{"formula": "Ga8Te5Se3", "sg": "#6", "xc": "evGW@r2SCAN", "calculated bandgap [eV]": 1.49}